Computed values

formula, case, theory, remark, "average binding energy per atom of the supported cluster, free-atom reference (positive = bound) [eV]", "fragmentation energy, N → 4 + 2 atoms, both fragments adsorbed [eV]", "fragmentation energy, N → 3 + 3 atoms, both fragments adsorbed [eV]"
"Mn6 supported on trimethylsilylated α-cristobalite SiO2(101) with OSiMe3 and OH surface densities of 2.4 and 2.4 nm⁻², respectively", "lowest-energy geometry found, no chemical reaction with the support", DFT (PBEsol), the same calculation in r2SCAN+rVV10 missed its lab check; may include a change of the surface itself; an atom lies within the surface; rests on an intact structure that is metastable against reacting with the surface; its magnetic state differs between methods, 1.98, 4.53, 4.55